Simulation summary

[SG4] hexagonal Ti4GaC2As (space group P-6m2, no. 187), Ta incorporated on the Ti sublattice (Ta_{Ti}) (site 2 of 2), 1/16 substitution: density of states within about 0.4 eV of the Fermi level = 0.464 states/eV per atom
[HSE12] cubic NbNiCuAl (space group F-43m, no. 216), (110) face, 10.6 Å thick: theoretical band gap = 0.0 eV
[PET-OMat-S (machine-learned potential)] CaPd4Sn2 (space group I4/mcm): lowest optical phonon at the zone centre (negative if imaginary) = 31.51 cm⁻¹
[HISS] cubic HfRuSb (space group F-43m, no. 216), (110) face, 8.8 Å thick: density of states within about 0.2 eV of the Fermi level = 0.640 states/eV per atom
[PBEsol] Mg2AgAlSe4 (space group I-42m): volume = 25 Å³/atom
[PBEsol] A15 V3Au, La incorporated on the vanadium sublattice (La_{V}), 1/24 substitution: density of states within about 0.4 eV of the Fermi level = 1.331 states/eV per atom
[PBEsol] D019 Fe3Ga (space group P63/mmc, no. 194), Cu incorporated on the Fe sublattice (Cu_{Fe}), 1/18 substitution: substitution energy = 0.3 eV
[PBEsol+DMFT] tetragonal manganese disilicide (space group I4/mmm, no. 139), (001) face, 3.7 Å thick: theoretical band gap = 0.0 eV
[OFR2] tetragonal Nb4CrN5 (space group I4/m, no. 87): density of states within about 0.2 eV of the Fermi level = 0.410 states/eV per atom, spin polarisation near the Fermi level = 24.30 %, largest spin moment on one atom = 2.682 μB
[rev-vdW-DF2] IrCu2Al3 (space group P4/mmm): density of states within about 0.4 eV of the Fermi level = 0.320 states/eV per atom
[PBEsol] cubic LiNbFeSn (space group F-43m, no. 216): mean electron effective mass = 0.41 m_e
[PBEsol] monoclinic AuSb (space group P21/m, no. 11): volume = 22 Å³/atom
[BEEF-vdW] CoPtNi3Al3 (space group P4mm), neutral Ni-on-Co antisite, 32-atom cell, from the pure elements (remark: doubtful: it includes the strain energy of another functional's geometry): formation energy = 0.0 eV
[HSE06] rhombohedral ScZrPSe (space group R3m, no. 160) (remark: doubtful: it includes the strain energy of another functional's geometry): formation energy = -1.6 eV/atom
[PBEsol] rhombohedral Sr4SnO6 (space group R-3c, no. 167): median energy of the optical transitions = 8.299 eV
[HSE06] monoclinic AuAgCuIn3 (space group C2/m, no. 12), (110) face, 4.7 Å thick: work function = 4.2 eV
[MACE-MPA-0 (machine-learned potential)] tetragonal Eu2Rh2Al8Si3Ge (space group I4mm, no. 107): transverse speed of sound in a polycrystal = 3.055 km/s, elastic Debye temperature = 384.2 K
[PET-OMAD-S (machine-learned potential)] rhombohedral La3Ru2 (space group R-3c, no. 167), neutral Ar at an interstitial site (Ar_{i}), 30-site supercell, μ_La at the La-rich limit: formation energy = 0.9 eV
[PET-OMat-S (machine-learned potential)] monoclinic BaZnSn2 (space group C2/c, no. 15), Ag incorporated on the Zn sublattice (Ag_{Zn}), 1/8 substitution: substitution energy = -0.1 eV
[PBEsol] cubic cesium hexabromouranate(IV) (space group Fm-3m, no. 225): formation energy = -1.7 eV/atom
[HSE06] orthorhombic CoNi2Cu3Al6 (space group Cmmm, no. 65), neutral Al on the Cu site (Al_{Cu}) (next to 8 Al, 3 Cu and 3 Ni), simulation box of 24 atoms: density of states within about 0.4 eV of the Fermi level = 0.144 states/eV per atom, spin polarisation near the Fermi level = -13.27 %, net spin moment of the cell = 2.172 μB, largest spin moment on one atom = 1.325 μB
[PET-OMat-S (machine-learned potential)] monoclinic MgAs3P (space group Pc, no. 7): bulk modulus = 45 GPa
[r²SCAN] HgTeSe2, S substituting for Se in a sheet, 1 in 24: theoretical widest gap near the Fermi level = 1.849 eV, theoretical gap between filled and empty levels = 1.849 eV
[r²SCAN] orthorhombic NbCoTe2 (space group Cmce, no. 64), free-standing 2D crystal, layer count 1 (remark: doubtful: it includes the strain energy of another functional's geometry): formation energy = -0.3 eV/atom